First-principles data

Calculations on In4NAs3 (space group P3m1) with HSE06 hybrid DFT yield an average volume per atom of 25.0 Å3/atom.

With GGA-PBEsol, we obtain for MgNi2 (space group Pnma) a density of electronic states g(E) within roughly 0.4 eV on either side of the Fermi level of 1.045 states/eV per atom, a G_VRH of 59.43 GPa, a VRH Young's modulus of 154.5 GPa, a Poisson's ratio νH in the Hill approximation of 0.300, a longitudinal wave speed cL in a polycrystal of 5.702 km/s and a transverse acoustic velocity vT in polycrystalline form of 3.047 km/s.

With SevenNet-l3i5+D3(BJ) (machine-learned potential), we obtain for C6Cl4S4 (space group P21/c) (-1.2% [001] uniaxial strain) (remark: doubtful: it relaxed to a cell whose proportions differ from the given one's by over 8%) an energy relative to the unstrained structure of 0.054 meV per atom and a uniaxial stress (tension positive) of -0.069 GPa.

With MS-B86bl, we obtain for Pb2VMo2Se10 (space group P-3m1) (remark: doubtful: it includes the strain energy of another functional's geometry) a formation energy of -0.11 eV atom⁻¹.

Calculations on InGa3NAs3 (space group P3m1) with GGA-PBEsol yield an average volume per atom of 21.0 Å3/atom.

With r2SCAN meta-GGA, we obtain for Hf2Ti2NbN5 (space group R-3m) (+2.4% biaxial strain in the (0001) plane) an average volume per atom of 11.0 Å3/atom.

With DFT-LDA, we obtain for a two-dimensional (2D) nanosheet of cobalt(II) iodide (remark: doubtful) a work function Φ of 4.56 eV.

Calculations on Mg4LaIn3 (space group P4/mmm) with HISS yield a density of electronic states g(E) within roughly 0.2 eV on either side of the Fermi level of 0.329 states/eV per atom, a G_VRH of 27.82 GPa, a VRH Young's modulus of 69.61 GPa, an elastic stiffness constant C11 of 81.39 GPa, an elastic stiffness constant C12 of 27.51 GPa and an elastic stiffness constant C13 of 30.58 GPa.

Calculations on ordered Mg0.125Zn0.875O (space group Cm) with HSE06@PBE yield a computed Eg (direct) of 2.858 eV.

Calculations on Pt2Cu3 (space group I4/mmm) with PET-MAD-S 1.6 (machine-learned potential) yield an average volume per atom of 13.1 Å3/atom.

Calculations on LiCuGa2Se2S2 (space group C2) with PET-OMAD-S+D3(BJ) (machine-learned potential) (remark: without LO-TO splitting) yield a highest optical phonon frequency at Γ of 456 cm⁻¹.

Calculations on LiCuHgSiS4 (space group I-4) with r2SCAN meta-GGA yield an average electron effective mass of 0.24 m0.

Calculations on CrGaF6 (space group R-3) with r2SCAN meta-GGA (remark: doubtful: it includes the strain energy of another functional's geometry) yield a formation energy of -2.97 eV atom⁻¹.

With G0W0+BSE, we obtain for a sheet of GeSc2Se4 a lowest direct exciton binding energy of 0.407 eV.

Calculations on ordered CaS0.8Se0.2 (space group C2/m) with GW (G₀W₀@r²SCAN) yield a computed Eg (direct) of 4.717 eV.

Calculations on Hg8S6TeSe (space group Pm) with GGA-PBEsol yield a reflectivity at 589 nm of 30.15 %, an index of refraction at 589 nm of 3.264, an imaginary part of the refractive index at 589 nm of 0.714, an index of refraction at 193 nm of 1.966 and an imaginary part of the refractive index at 193 nm of 1.773.